Computed values

clean (111) surface of platinum, reaction [C6H15O3Si]* + Hf(NMe2)4 → NMe2* + [C6H15O3Si]Hf(NMe2)3* (Hf(NMe2)4 = tetrakis(dimethylamido)hafnium) at a full inhibitor layer of trimethoxy(propyl)silane (bound by Si(nPr)(OMe)3 → SiC6H15O3* + ½ H2; 1.8 per nm²), surface cell area 1.67 nm² by rev-vdW-DF2//r2SCAN+rVV10 (remark: not checked against measurements) => reaction energy (from the separated reactants to the adsorbed products) 0.04 eV
O-segregated Cu(111)/Ti(0001) coincidence interface, site: most stable interstitial, area per solute: 0.66 nm², matched surface cells: 4:3, rotation: 30°, Ti strain: -0.6% and -0.6% by r²SCAN (remark: not checked against measurements; an idealized interface, with no sites tried inside the Ti) => segregation energy from an interstitial site in bulk Cu (negative if bound) -4.62 eV
amorphous 4:1:1 indium-gallium-zinc oxide, O atom (bonded to 1 In, 1 Ga and 2 Zn; 2.36 Å from the defect) at an O vacancy (charge +2; the missing O was bonded to 3 In and 1 Zn; nearest metals In at 2.3 Å, In at 2.4 Å, In at 2.4 Å, Zn at 2.7 Å and Ga at 3.6 Å) by r²SCAN (remark: such values missed their lab check; a learned potential made the glass; includes a lasting rearrangement of the glass; the sign means little, as η is near 1) => quadrupole coupling C_Q of ¹⁷O 3.50 MHz, field-gradient asymmetry η 0.90
Lu6Ni2Sn (space group Immm), r2SCAN structure, axes a < b < c by HSE06 + Boltzmann transport with a constant mean free path (remark: not checked against measurements) => transverse orbital magnetoresistance Δρ/ρ (averaged over three axes, with field times mean free path at 100 T nm) 4.7 %, transverse orbital magnetoresistance Δρ/ρ (averaged over three axes, with field times mean free path at 1000 T nm) 130 %, longitudinal orbital magnetoresistance Δρ/ρ (averaged over three axes, with field times mean free path at 100 T nm) 1.8 %, longitudinal orbital magnetoresistance Δρ/ρ (averaged over three axes, with field times mean free path at 1000 T nm) 32 %
a-Ta₂O₅ (4.7 OH/nm²), reaction O-H* + MoOCl4 → O-MoCl4(OH)*, surface cell area 1.27 nm² by rev-vdW-DF2//r2SCAN+rVV10 (remark: r2SCAN+rVV10 missed its lab check on barriers; one patch of a glass that a learned potential made; the slab has a lower form) => transition-state energy (relative to the separated reactants) -0.72 eV
silanol-terminated SiO₂(101) in the α-cristobalite structure, α_OH = 4.9 OH/nm² (single silanols only), reaction O-Hf(OMe)3* → O-HfH(OMe)2* + H2C=O (β-hydride elimination; following O-H* + Hf(OMe)4 → O-Hf(OMe)3* + MeOH; the grafted Hf is bonded to one O and one OH of the surface), 1.63 nm² supercell by r2SCAN+rVV10 => zero-point correction to the reaction energy (to the separated products) -0.24 eV
isolated system of one neutral calcium atom and one neutral niobium atom, lowest-lying state found, measured from the free-atom dissociation limit by scalar-relativistic PBE0 (remark: not checked against measurements) => interaction energy (1.2 Å apart) 53.38 eV, interaction energy (1.3 Å apart) 35.14 eV, interaction energy (1.4 Å apart) 22.91 eV, interaction energy (1.5 Å apart) 14.76 eV, interaction energy (1.6 Å apart) 9.407 eV, interaction energy (1.8 Å apart) 3.732 eV
H-terminated Si₀.₅Ge₀.₅(100)-(2×1) (one H per dimer atom), Cl atom (bonded to Hf; one of 4 alike) of intact adsorbed HfCl4, surface concentration Γ = 0.82 nm⁻² by HSE06 ΔSCF on r2SCAN+rVV10 geometries (remark: its lab check passed, but had no case like this; one random arrangement of the alloy) => core-level Cl 2p3/2 binding energy (from the vacuum level of the adsorbate-free surface, calibrated to one measured line) 204.32 eV
Al(C₂H₅)₂Cl(ads) → Al(C₂H₅)₂(ads) + Cl(ads) on Al-terminated Al₃Ta(110) by harmonic transition-state theory on r2SCAN+rVV10//rev-vdW-DF2 (remark: the same calculation in rev-vdW-DF2 missed its lab check on barriers) => log10 of the forward rate constant in s⁻¹ (200 °C) 7.0, log10 of the forward rate constant in s⁻¹ (300 °C) 8.1, log10 of the forward rate constant in s⁻¹ (400 °C) 8.8, log10 of the backward rate constant in s⁻¹ (300 °C, per site at unit coverages) 11.9, log10 of the reaction probability per collision from the gas (300 °C) 0.0
elementary step Si₂H₆(ads) + Cl(ads) → SiH₃SiH₂(ads) + HCl(ads) on the Si-terminated (10-12) surface of TaSi₂ by RPBE//rev-vdW-DF2 (remark: an adsorbate has partly split; a lower path, on which other bonds change too, may exist) => activation barrier from the separately adsorbed reactants 1.95 eV
polar orthorhombic HfO₂ with Ti substituting for 12.5% of the cations, (001) growth plane, 0% biaxial strain, disorder represented by a single quasi-random Hf₂₈Ti₄O₆₄ supercell by GGA-PBEsol (remark: not checked against measurements) => mean static permittivity (at fixed strain) 27.0, static permittivity normal to the film (at fixed strain) 27.5, mean optical permittivity 5.45, static permittivity along the long axis a (at fixed strain) 23.5, static permittivity along b (at fixed strain) 29.9, static permittivity along the polar axis c (at fixed strain) 27.5
N_O in amorphous In-Ga-Zn-O (In:Ga:Zn = 3:1:2), fourfold-coordinated O site, originally 1.85 Å from Ga, 2.02 and 2.05 Å from two Zn, 2.11 Å from In by DD-PBE0 (remark: a learned potential made the glass; not checked against measurements, and a related check on crystals missed; one site in one model; includes a lasting rearrangement of the glass) => transition level below conduction band (+1/-1) 0.78 eV, transition level above valence band (+1/-1) 2.16 eV
Mo-doped polar orthorhombic (Pca2_1) ZrO₂ with Mo on 12.5% of the cation sites and compensating vacancies on 6.25% of the cation sites, stress-free, one Zr₂₆Mo₄O₆₄ SQS, monodomain, 1 = long axis, 3 = polarization direction with fluorite as the nonpolar reference by r2SCAN+rVV10 (remark: functionals disagree widely) => clamped-ion piezoelectric constant e33 0.54 C/m², internal-strain part of the piezoelectric constant e33 -2.19 C/m²
InGaZnO4 (space group P2/m), Li on Zn's site next to Sn on Ga's site, with its cations ordered, in its lowest form at each charge by DD-r2SCAN (remark: the pair may not be bound; not checked against measurements) => transition level above valence band (+2/+1) 0.65 eV, pressure coefficient of the transition level's height above the valence band (+2/+1) -28 meV/GPa, pressure coefficient of the transition level's depth below the conduction band (+2/+1) 51 meV/GPa
AlH2(iPr-amd) adsorbed on Al-terminated θ-CuAl2(001), iPr-amd: N,N'-diisopropylacetamidinate by optB88-vdW//rev-vdW-DF2 (remark: the same calculation in rev-vdW-DF2 missed its lab check) => adsorption energy (negative if bound) -1.90 eV, formation energy (against Al(s), CH4(g), NH3(g) and H2(g)) 4.04 eV
intermediate in the aqueous cleavage of the Si-C bond of Si(OH)3-C2H5 (a cluster model of a low-k film, as made or after a plasma) by F⁻, 3 further explicit waters, etchant at 1 mol/L, associative path; at this point: adduct by ωB97M-V/SMD//B3LYP-D4 => Si-C Wiberg bond order (bond to the leaving group) 0.74, intrinsic atomic orbital charge on the central Si 1.81 e, intrinsic atomic orbital charge on the leaving C -0.72 e, Si-F Wiberg bond order (new bond) 0.43
isolated system of one neutral hydrogen atom and one neutral lead atom, collision: head-on, energy: CM frame, electronic state: lowest found by scalar-relativistic LDA (remark: not checked against measurements; lacks spin-orbit coupling, which matters here) => distance of closest approach (at 1 eV) 1.256 Å, distance of closest approach (at 3 eV) 1.175 Å, distance of closest approach (at 10 eV) 1.009 Å, distance of closest approach (at 30 eV) 0.801 Å, distance of closest approach (at 100 eV) 0.566 Å
SiH2(NEt2)2 adsorbed on hydroxylated monoclinic ZrO2(-111), with 4.5 bridging OH per nm², not dissociated, surface concentration 0.75E14 cm-2 by r2SCAN+rVV10 (remark: not checked against measurements; a bond of the surface opens) => adsorption energy (negative if bound) -1.81 eV
rutile GeO₂, P in an interstitial position by r2SCAN with HSE06 band edges + a hydrogenic model with r2SCAN's band mass (remark: a lower state may be missing; the host's gap may be too narrow) => transition level above valence band (+2/+1) 3.67 eV, transition level below conduction band (+2/+1) 0.09 eV, transition level above valence band (+1/0) 3.73 eV, transition level below conduction band (+1/0) 0.02 eV
germanium dangling bond back-bonded to three oxygen atoms near the interface of GeO₂ with Ge(001), 3.7 Å into the amorphous GeO2 from interface 2, total charge 0, reaction: Ge-H → bare Ge + H on a nearby anion by HSE (remark: one path at one site in one model; not checked against measurements) => forward barrier 1.13 eV, reverse barrier 0.06 eV, reaction energy (final less initial state) 1.07 eV
Mo(110) surface with a 1/2 ML (2×1) oxygen overlayer in threefold sites, C atom (bonded to H and 2 N; C-N 1.33 Å) of intact adsorbed 1,2,4-triazole, surface concentration Γ = 0.89 nm⁻² by r2SCAN+rVV10 => bond length C-H 1.08 Å, height above the adsorbate-free surface's top heavy atom 3.1 Å
the gas-phase dissociative ionization e⁻ + MoCl2Br3 → MoClBr3⁺ + Cl + 2 e⁻ by r2SCAN-D4//ωB97X-D3(BJ) (remark: not checked against measurements) => thermochemical threshold energy at 0 K 10.32 eV
a-HfO₂ (6.7 OH/nm²), reaction O-H* + Hf(MeCp)2Me(OMe) → O-Hf(MeCp)2(OMe)* + CH4 (Hf(MeCp)2Me(OMe) = methoxo(methyl)bis(methylcyclopentadienyl)hafnium) at a full inhibitor layer of trimethoxy(propyl)silane (bound by Si(nPr)(OMe)3 + H* → SiC5H13O2* + CH4O; 2.5 per nm²), less one molecule per cell,, 10 Pa gas pressure, 1.19 nm² cell by transition-state theory on ωB97M-V//r2SCAN+rVV10 (remark: not checked against measurements; a spectator ligand has slipped on or left its metal; one patch of a glass that a learned potential made; with estimated vibrations) => log10 of the rate constant of the reaction from the adsorbed state in s⁻¹ (250 °C) -10.2
Ta adatom on free-standing 1L 1H-MoS₂ with a MoS6 nanopore (one Mo and all six S bonded to it absent) by r2SCAN+rVV10 (remark: this method missed its lab check; the empty opening is metastable) => binding energy (at its deepest site, against the free atom, positive if bound) 9.85 eV, energy relative to the free atom (at the transition state for passing through) -8.96 eV, energy relative to bulk Ta (at its deepest site) -1.54 eV, energy relative to bulk Ta (at the transition state for passing through) -0.65 eV, energy relative to an adatom on the pristine sheet (at its deepest site) -6.73 eV, energy relative to an adatom on the pristine sheet (at the transition state for passing through) -5.84 eV